Computed values

1. monoclinic HfO$_2$, point defect Ru$_{i}$, charge +1, spin 1/2, about Ci symmetry, nucleus: Hf with 7 O at 2.03 to 2.28 Å, 4.72 Å from the atom with the most spin, mean of 2 alike: DD-PBE0 on HSE06 geometries (remark: hardly checked against measurements for such a metal; the isotropic part lacks core polarization) ¹⁷⁷Hf Fermi contact hyperfine interaction 9.99 MHz, b(¹⁷⁷Hf) in A∥ = a + 2b 0.89 MHz
2. indium zinc oxide (amorphous, 2 In per 1 Zn), O atom (bonded to 5 In at 2.23 to 2.43 Å), no defects, quench #2: HSE06 on r2SCAN geometries (remark: such values missed their lab check; a learned potential made the glass) ¹⁷O QCC (C_Q) 3.07 MHz
3. *RuH(PF$_3$)$_3$ → *Ru(PF$_3$)$_3$ + *H over Ru(0001): harmonic transition-state theory on RPBE//rev-vdW-DF2 log10 of the rate constant of the forward reaction in s⁻¹ at 200 °C 10.6, log10 of the rate constant of the forward reaction in s⁻¹ at 300 °C 11.0, log10 of the rate constant of the forward reaction in s⁻¹ at 400 °C 11.2, log10 of the reverse reaction rate per site in s⁻¹ at unit coverages and 300 °C 9.9
4. tantalum silicide (TaSi$_2$) (P6$_2$22), silver hopping between interstitial positions: RPBE on r2SCAN geometries (remark: not checked against measurements) migration barrier in all three dimensions 0.70 eV, solution energy at the highest saddle point, relative to bulk Ag 6.13 eV
5. Y-doped wurtzite Al$_{0.75}$Sc$_{0.25}$N with Y on 16.7% of cation sites, (0001) film, in-plane biaxial strain +1%, a single quasi-random Al$_{28}$Sc$_{12}$Y$_8$N$_{48}$ configuration, best (lowest) unconstrained path found for reversing P in 48 f.u.: r2SCAN+rVV10 (remark: not checked against measurements) energy barrier to polarisation reversal, ΔE$_b$ 43.0 meV per formula unit
6. Rh5Ge3 (Pbam), r2SCAN structure, axes c < a < b: r2SCAN + SOC ρ₀λ product along a (constant mean free path approximation) 20.1 ×10⁻¹⁶ Ω m², (ρ₀λ)_b, constant mean free path 34.6 ×10⁻¹⁶ Ω m², resistivity–mean free path product for transport along c, constant-λ approximation 17.4 ×10⁻¹⁶ Ω m², ρλ product (constant mean free path, from the direction-averaged conductivity) 22.1 ×10⁻¹⁶ Ω m²
7. uncovered (110) face of molybdenum, surface Mo atom (bonded to 10 Mo, and to N of the adsorbate; level with the adsorbate-free surface's top heavy atom; one of 2 alike) beside intact adsorbed NO, coverage = 0.89/nm2: PBEsol ΔSCF on r2SCAN+rVV10 geometries Mo 3d5/2 XPS peak position on a Fermi-referenced binding-energy scale calibrated with one measured line 227.74 eV, ΔE$_B$(Mo 3d5/2) relative to the substrate line -0.15 eV
8. methylated amorphous SiO2 (a model of SiOCH), with 2.8 Si-CH3 and 1.4 OH per nm², 1-octanethiol adsorbed, 2.90 nm² cell: ωB97M-V//r2SCAN+rVV10 (remark: not checked against measurements; one patch of a glass that a learned potential made; the slab may have a lower form) adsorption energy of the intact molecule, negative when bound -0.92 eV
9. pristine p(2×2)-reconstructed Si(100) with buckled dimers, N atom (bonded to 2 C and Si) of intact adsorbed SiH3(NiPr2), coverage = 0.85/nm2: r2SCAN on r2SCAN+rVV10 geometries (remark: at best metastable, as a reacted form is lower) Bader atomic charge q(N) in the electronic ground state -1.54 e, Q$_{Bader}$ of N (final state, incl. core-hole charge) -1.34 e, change in adsorbate Bader electron population from the ground state to the core-hole state (overestimates electron transfer) 0.22
10. clean (111) facet of Cu, reaction RuO4 → RuO3* + O* at a full inhibitor layer of pivalic acid (bound by tBuCOOH → C5H9O2* + ½ H2; 3.4 per nm²), less one molecule per cell,, 1.48 nm² supercell: rev-vdW-DF2//r2SCAN+rVV10 (remark: not checked against measurements; the inhibitors move aside, over an unknown barrier) ΔE‡ relative to the separated reactants -2.17 eV, energy barrier with respect to the adsorbed state 0.87 eV, TS energy on the inhibited surface relative to that on the uninhibited surface, each at its best site -0.37 eV, reaction energy with the products still adsorbed, referenced to the separated reactants -2.33 eV
11. zinc-blende GaP (F-43m), vacancy of Ga next to a vacancy of P, in its lowest form at each charge: hybrid DFT (HSE06) (remark: not checked against measurements) ΔE$_f$ (q = 0) at a hydrostatic volume change ΔV/V$_0$ = -1.5% 0 meV, ΔE$_f$ (q = 0) at a hydrostatic volume change ΔV/V$_0$ = +1.5% -22 meV, formation energy shift for q = 0 under -2% in-plane biaxial strain on (001), energetically preferred orientation -67 meV, formation energy shift for q = 0 under +2% in-plane biaxial strain on (001), energetically preferred orientation -92 meV, formation energy at -1% strain under [110] uniaxial stress relative to the unstrained crystal, charge state 0, energetically most favourable orientation -21 meV, formation energy at +1% strain under [110] uniaxial stress relative to the unstrained crystal, charge state 0, energetically most favourable orientation -31 meV
12. formation of SiH$_3$(NH$_2$) and B(OH)$_3$ from H$_2$O and B(OH)$_2$(NHSiH$_3$) in aqueous solution, solutes in molecular (undissociated) form, 1 M in pure water, implicit solvation only: PBE0-D3(BJ)/SMD//B3LYP-D4 (remark: checked against only a few measurements) ΔG at 25 °C -25.3 kJ mol⁻¹